At the RPBE level, a single W adatom on Ta(110) with Mg in a quarter of its top layer (remark: not checked against measurements; the adatom is metastable, as it's lower once it enters or rearranges the surface; the added element's arrangement is assumed) shows an energy barrier for the exchange mechanism with a surface atom of 0.844 eV.